DFT results

According to r2SCAN meta-GGA, Zr2Ir5AlB2 (P4/mbm) has a plasma frequency of 4.33 eV, a rms Fermi velocity of 5.60 ×10⁵ m/s, a resistivity times mean free path of 15.6 ×10⁻¹⁶ Ω m², a lowest plasma frequency of 1.56 eV, a highest plasma frequency of 7.16 eV and a resistivity times mean free path along best axis of 5.75 ×10⁻¹⁶ Ω m².
At the r2SCAN meta-GGA level, TiIrZn (P-3m1) shows a plasma frequency of 2.62 eV, a rms Fermi velocity of 4.16 ×10⁵ m/s, a resistivity times mean free path of 32.3 ×10⁻¹⁶ Ω m², a lowest plasma frequency of 2.01 eV, a highest plasma frequency of 2.88 eV and a resistivity times mean free path along best axis of 26.9 ×10⁻¹⁶ Ω m².